r²SCAN+rVV10 run on Pm-3m TbHg(100) on Pnma CsPbBr3(010) finished: shortest interfacial contact distance = 2.84 Å, dipole potential step across the interface = -1.15 eV
r²SCAN with HSE06 band edges run on a-HfO2–crystalline Rh3Pt interface, with 4.5 interfacial O atoms per nm² (remark: a learned potential made the glass; doubtful) finished: p-SBH = 2.257 eV
r²SCAN+rVV10 with HSE06 band edges run on Zn2SiO4 (21-31) contacted by PdAs2 (111) (remark: this method failed a lab check: a barrier's change between two metals on one substrate) finished: n-SBH = 1.74 eV, p-SBH = 3.11 eV
r²SCAN with HSE06 band edges run on PtTe contact on 4H-SiC (0001) (remark: this method failed its lab check) finished: n-SBH = 1.02 eV, p-SBH = 2.11 eV